Calculated properties

* atomic hydrogen on Mo(110), least tightly bound of 8 adsorbed H per cell (14.3 per nm²), on its energetically most favorable site, with the others kept on the surface: rev-vdW-DF2 maximal host-lattice displacement u_max produced jointly by all H atoms in the cell 0.08 Å, H-induced host strain energy (supercell total for all H atoms) 0.13 eV
* OH-terminated amorphous SiO₂ (4.1 OH nm⁻²), reaction OH* + OctSH → C8H17S* + H2O (OctSH = 1-octanethiol), at a gas pressure of 10 Pa, in a 2.90 nm² simulation cell: transition-state theory on ωB97M-V//r2SCAN+rVV10 (remark: r2SCAN+rVV10 missed its lab check on sticking probabilities; one patch of a glass that a learned potential made; the slab has a lower form) log10 of the site-normalized net reaction rate in s⁻¹ at 150 °C, with competing channels neglected -13.9, log10 of the site-normalized net reaction rate in s⁻¹ at 250 °C, with competing channels neglected -11.9, log10 of the site-normalized net reaction rate in s⁻¹ at 350 °C, with competing channels neglected -10.5, log10 of the site-normalized net reaction rate in s⁻¹ at 450 °C, with competing channels neglected -9.5
* neutral Mo atom interacting with a neutral Hg atom in vacuum, b = 0 trajectory on the lowest electronic state found, as a function of relative translational energy: scalar-relativistic Hartree-Fock (remark: not checked against measurements) apsis of the collision at 1000 eV 0.739 Å, apsis of the collision at 3000 eV 0.539 Å
* ZrCl₄(ads) on bare monoclinic-phase HfO₂(001), molecular adsorbate, areal density 0.95 nm⁻²: r2SCAN+rVV10 (remark: partly dissociated, with a bond stretched by over 18%; the surface is metastable, as it has a lower form; a bond of the surface opens) slab deformation energy 2.95 eV, E(adsorbate in adsorbed geometry) − E(relaxed free adsorbate) 3.05 eV, interaction energy (E_int) of the distorted fragments, adsorbate and surface -10.40 eV, E_ads,nl (nonlocal dispersion part of the adsorption energy) -0.66 eV, change in zero-point energy upon adsorption 0.05 eV, ω_max of the adsorbate (harmonic) 419 cm-1